| Crystal | Symmetry | Theory | Interband contribution to ε2 at 3 eV | Interband contribution to ε2 at 5 eV |
|---|---|---|---|---|
| Zn8Mg3Sr3 | Immm | DFT-r2SCAN | 8.6 | 3.2 |